DFT results

ωB97M-V//ωB97X-D3(BJ) predicts that the reaction CHF2CF2CH2F⁺(g) → CHF2CFCH2F⁺(g) + F(g) (parent molecule: 1,1,2,2,3-pentafluoropropane) (remark: not checked against measurements) has a ΔE_diss(0 K) of 2.45 eV.
ωB97M-V//ωB97X-D3(BJ) gives anion dissociation (GaClBr⁻ → GaBr + Cl⁻, gas phase) (remark: not checked against measurements) a ΔE_diss(0 K) of 1.59 eV.
ωB97M-V//ωB97X-D3(BJ) predicts that NH3 neutral loss (HfCl3(NH3)⁻ → HfCl3⁻, gas phase) (remark: not checked against measurements) has a ΔE_diss(0 K) of 0.63 eV.
ωB97M-V//ωB97X-D3(BJ) predicts that the gas-phase dissociation InH(OiPr)⁺ → InH + OiPr⁺ (rearranged) (remark: not checked against measurements) has a ΔE_diss(0 K) of 0.73 eV.